Calculated properties

With SOGGA, we obtain for InGa2Al3As4BiSb [Cm] a heat of formation of -0.12 eV per atom.

Calculations on PtRhRuV [Pmmm] with LDA yield a heat of formation of -0.37 eV per atom.

With MS-B86bl, we obtain for TlKS2 [I4/mcm] a heat of formation of -0.59 eV per atom.

With LDA, we obtain for ScAlPAs [R3m] (remark: doubtful: it includes the strain energy of another functional's geometry) a heat of formation of -0.67 eV per atom.

Calculations on ZnZr2 [P63/mmc] with MACE-MPA-0 (machine-learned potential) yield a heat of formation of -0.17 eV per atom.

With PET-OMAD-S (machine-learned potential), we obtain for ZnAg2GeSe3S [Cm] a heat of formation of -0.29 eV per atom.

Calculations on B5AlN4As2 [P3m1] with PET-OMat-S (machine-learned potential) yield a heat of formation of -0.22 eV per atom.

With r2SCAN, we obtain for Ge3S2Se [Immm] a heat of formation of -0.14 eV per atom.

Calculations on V2CN [P-6m2] with PET-OMat-S (machine-learned potential) yield a heat of formation of -0.76 eV per atom.

With PET-MAD-S 1.6 (machine-learned potential), we obtain for Zn2AuMg [I4/mmm] a heat of formation of -0.28 eV per atom.

Calculations on In3GaSb2As2 [P3m1] with mBEEF yield a heat of formation of -0.21 eV per atom.

Calculations on Ga2AgMg6 [P-62m] with PBEsol yield a heat of formation of -0.16 eV per atom.

Calculations on AlInO3 [Pmn21] with BLYP yield a heat of formation of -2.12 eV per atom.

With rVV10, we obtain for TaSnS2Se2 [P3m1] a heat of formation of -0.49 eV per atom.

Calculations on Zn6Te5S [Cm] with HSE06+D3(BJ) yield a heat of formation of -0.48 eV per atom.

Calculations on TaTi4C4 [I4/m] with HSE06 yield a heat of formation of -0.95 eV per atom.